compound, symmetry, theory, result
AuCaLa3, "Pm-3m, #221", MACE-MPA-0 (machine-learned potential), volume 41.5 Å³/atom
Al2CuRh2, "P3m1, #156", DFT-PBEsol, bulk modulus 162 GPa